Simulation summary

With rev-vdW-DF2, we obtain for CpH adsorbed on Co/Si-terminated CoSi(100) (remark: this method missed its lab check on binding energies) a harmonic free energy of adsorption at 10 Pa (200 °C) of -0.14 eV, a harmonic free energy of adsorption at 10 Pa (300 °C) of 0.15 eV and a harmonic free energy of adsorption at 10 Pa (400 °C) of 0.43 eV.
With RPBE//rev-vdW-DF2, we obtain for iPr-dad adsorbed on Al/Co-terminated CoAl(110) (iPr-dad: 1,4-diisopropyl-1,4-diazabutadiene) (remark: the same calculation in rev-vdW-DF2 missed its lab check on binding energies) a harmonic free energy of adsorption at 10 Pa (200 °C) of 0.63 eV, a harmonic free energy of adsorption at 10 Pa (300 °C) of 0.96 eV and a harmonic free energy of adsorption at 10 Pa (400 °C) of 1.28 eV.
With optB88-vdW//rev-vdW-DF2, we obtain for BH$_{2}$N(CH$_{3}$)$_{2}$(ads) on Mo(110) (remark: the same calculation in rev-vdW-DF2 missed its lab check on binding energies) a harmonic free energy of adsorption at 10 Pa (200 °C) of -1.06 eV, a harmonic free energy of adsorption at 10 Pa (300 °C) of -0.77 eV and a harmonic free energy of adsorption at 10 Pa (400 °C) of -0.50 eV.
Calculations on atomic I adsorbed on Si/Ti-terminated C54-TiSi2(131) (axes a < b < c) with RPBE//rev-vdW-DF2 (remark: the same calculation in rev-vdW-DF2 missed its lab check on binding energies) yield a harmonic free energy of adsorption at 10 Pa (200 °C) of -1.71 eV, a harmonic free energy of adsorption at 10 Pa (300 °C) of -1.50 eV and a harmonic free energy of adsorption at 10 Pa (400 °C) of -1.30 eV.
Calculations on CO(ads) on Ru(0001) with RPBE//rev-vdW-DF2 (remark: the same calculation in rev-vdW-DF2 missed its lab check on binding energies) yield a harmonic free energy of adsorption at 10 Pa (200 °C) of -0.51 eV, a harmonic free energy of adsorption at 10 Pa (300 °C) of -0.28 eV and a harmonic free energy of adsorption at 10 Pa (400 °C) of -0.06 eV.
Calculations on MoO$_{2}$ bound to the silicon-terminated (10-11) face of hexagonal-phase MoSi$_{2}$ with optB88-vdW//rev-vdW-DF2 (remark: the same calculation in rev-vdW-DF2 missed its lab check on binding energies) yield a harmonic free energy of adsorption at 10 Pa (200 °C) of -4.55 eV, a harmonic free energy of adsorption at 10 Pa (300 °C) of -4.25 eV and a harmonic free energy of adsorption at 10 Pa (400 °C) of -3.95 eV.
Calculations on CH2CHCCH adsorbed on Al/Rh-terminated RhAl(110) with RPBE//rev-vdW-DF2 (remark: the same calculation in rev-vdW-DF2 missed its lab check on binding energies) yield a harmonic free energy of adsorption at 10 Pa (200 °C) of 0.25 eV, a harmonic free energy of adsorption at 10 Pa (300 °C) of 0.55 eV and a harmonic free energy of adsorption at 10 Pa (400 °C) of 0.85 eV.
Calculations on AlCpI2 adsorbed on Al/Sc-terminated Al3Sc(111) with optB88-vdW//rev-vdW-DF2 (remark: the same calculation in rev-vdW-DF2 missed its lab check on binding energies) yield a harmonic free energy of adsorption at 10 Pa (200 °C) of -1.19 eV, a harmonic free energy of adsorption at 10 Pa (300 °C) of -0.92 eV and a harmonic free energy of adsorption at 10 Pa (400 °C) of -0.65 eV.
With rev-vdW-DF2, we obtain for AlCl₃* on Rh(211) (remark: this method missed its lab check on binding energies; some starts fell apart, so it may be short-lived) a harmonic free energy of adsorption at 10 Pa (200 °C) of -1.77 eV, a harmonic free energy of adsorption at 10 Pa (300 °C) of -1.52 eV and a harmonic free energy of adsorption at 10 Pa (400 °C) of -1.28 eV.
With optB88-vdW//rev-vdW-DF2, we obtain for Al(N(CH3)2)2Cp adsorbed on Al-terminated Al3Ti(110) (remark: the same calculation in rev-vdW-DF2 missed its lab check on binding energies) a harmonic free energy of adsorption at 10 Pa (200 °C) of -1.03 eV, a harmonic free energy of adsorption at 10 Pa (300 °C) of -0.69 eV and a harmonic free energy of adsorption at 10 Pa (400 °C) of -0.35 eV.
With r2SCAN+rVV10//rev-vdW-DF2, we obtain for ZnF$_{2}$(ads) on Ir(111) (remark: the same calculation in rev-vdW-DF2 missed its lab check on binding energies) a harmonic free energy of adsorption at 10 Pa (200 °C) of -0.68 eV, a harmonic free energy of adsorption at 10 Pa (300 °C) of -0.46 eV and a harmonic free energy of adsorption at 10 Pa (400 °C) of -0.25 eV.
With rev-vdW-DF2, we obtain for CH$_{3}$CH$_{2}$CH$_{2}$CH$_{3}$ adsorbed on NiSi(111) exposing both Ni and Si atoms (remark: this method missed its lab check on binding energies) a harmonic free energy of adsorption at 10 Pa (200 °C) of 0.69 eV, a harmonic free energy of adsorption at 10 Pa (300 °C) of 0.91 eV and a harmonic free energy of adsorption at 10 Pa (400 °C) of 1.13 eV.
Calculations on CH$_{3}$C(CH$_{2}$)CH$_{3}$ on the Si-terminated (10-12) surface of TaSi$_{2}$ with optB88-vdW//rev-vdW-DF2 (remark: the same calculation in rev-vdW-DF2 missed its lab check on binding energies) yield a harmonic free energy of adsorption at 10 Pa (200 °C) of 0.45 eV, a harmonic free energy of adsorption at 10 Pa (300 °C) of 0.73 eV and a harmonic free energy of adsorption at 10 Pa (400 °C) of 1.01 eV.
Calculations on Al(CH3CH(CH2)CH3)2(N(CH3)2) adsorbed on Al-terminated γ-TiAl(110) with rev-vdW-DF2 (remark: this method missed its lab check on binding energies) yield a harmonic free energy of adsorption at 10 Pa (200 °C) of -0.29 eV, a harmonic free energy of adsorption at 10 Pa (300 °C) of 0.02 eV and a harmonic free energy of adsorption at 10 Pa (400 °C) of 0.34 eV.
Calculations on CO(ads) on PtSi(011) (b < a < c setting) with outermost Si layer with optB88-vdW//rev-vdW-DF2 (remark: the same calculation in rev-vdW-DF2 missed its lab check on binding energies) yield a harmonic free energy of adsorption at 10 Pa (200 °C) of 0.50 eV, a harmonic free energy of adsorption at 10 Pa (300 °C) of 0.72 eV and a harmonic free energy of adsorption at 10 Pa (400 °C) of 0.94 eV.
Calculations on CO$_{2}$(ads) on W(110) with rev-vdW-DF2 (remark: this method missed its lab check on binding energies) yield a harmonic free energy of adsorption at 10 Pa (200 °C) of -0.45 eV, a harmonic free energy of adsorption at 10 Pa (300 °C) of -0.19 eV and a harmonic free energy of adsorption at 10 Pa (400 °C) of 0.06 eV.
Calculations on H$_{2}$O(ads) on Cu(111) with rev-vdW-DF2 (remark: this method missed its lab check on binding energies) yield a harmonic free energy of adsorption at 10 Pa (200 °C) of 0.70 eV, a harmonic free energy of adsorption at 10 Pa (300 °C) of 0.89 eV and a harmonic free energy of adsorption at 10 Pa (400 °C) of 1.08 eV.
With optB88-vdW//rev-vdW-DF2, we obtain for Ni(EtCp)2 adsorbed on Ni(111) (remark: the same calculation in rev-vdW-DF2 missed its lab check on binding energies) a harmonic free energy of adsorption at 10 Pa (200 °C) of -0.55 eV, a harmonic free energy of adsorption at 10 Pa (300 °C) of -0.24 eV and a harmonic free energy of adsorption at 10 Pa (400 °C) of 0.06 eV.
Calculations on AlH2Cp adsorbed on Al-terminated Al3Ta(110) with RPBE//rev-vdW-DF2 (remark: the same calculation in rev-vdW-DF2 missed its lab check on binding energies) yield a harmonic free energy of adsorption at 10 Pa (200 °C) of -0.15 eV, a harmonic free energy of adsorption at 10 Pa (300 °C) of 0.14 eV and a harmonic free energy of adsorption at 10 Pa (400 °C) of 0.42 eV.
With RPBE//rev-vdW-DF2, we obtain for WOF$_{2}$/t-WSi$_{2}$(112) (Si-terminated) (remark: the same calculation in rev-vdW-DF2 missed its lab check on binding energies; some starts fell apart, so it may be short-lived) a harmonic free energy of adsorption at 10 Pa (200 °C) of -0.96 eV, a harmonic free energy of adsorption at 10 Pa (300 °C) of -0.67 eV and a harmonic free energy of adsorption at 10 Pa (400 °C) of -0.39 eV.
With rev-vdW-DF2, we obtain for CF4 adsorbed on Co(0001) (remark: this method missed its lab check on binding energies) a harmonic free energy of adsorption at 10 Pa (200 °C) of 0.90 eV, a harmonic free energy of adsorption at 10 Pa (300 °C) of 1.10 eV and a harmonic free energy of adsorption at 10 Pa (400 °C) of 1.30 eV.
With r2SCAN+rVV10//rev-vdW-DF2, we obtain for CH$_{3}$CHCHC(CH$_{3}$)O(ads) on Al-terminated CuAl$_{2}$(001), θ phase (remark: the same calculation in rev-vdW-DF2 missed its lab check on binding energies) a harmonic free energy of adsorption at 10 Pa (200 °C) of -1.20 eV, a harmonic free energy of adsorption at 10 Pa (300 °C) of -0.89 eV and a harmonic free energy of adsorption at 10 Pa (400 °C) of -0.60 eV.
Calculations on HBr adsorbed on Si-terminated ZrSi2(021) (axes c < a < b) with r2SCAN+rVV10//rev-vdW-DF2 (remark: the same calculation in rev-vdW-DF2 missed its lab check on binding energies; some starts fell apart, so it may be short-lived) yield a harmonic free energy of adsorption at 10 Pa (200 °C) of 0.74 eV, a harmonic free energy of adsorption at 10 Pa (300 °C) of 0.95 eV and a harmonic free energy of adsorption at 10 Pa (400 °C) of 1.16 eV.
Calculations on TiCl$_{3}$ on Si-terminated TiSi(210) (b < c < a setting) with r2SCAN+rVV10//rev-vdW-DF2 (remark: the same calculation in rev-vdW-DF2 missed its lab check on binding energies) yield a harmonic free energy of adsorption at 10 Pa (200 °C) of -1.70 eV, a harmonic free energy of adsorption at 10 Pa (300 °C) of -1.42 eV and a harmonic free energy of adsorption at 10 Pa (400 °C) of -1.14 eV.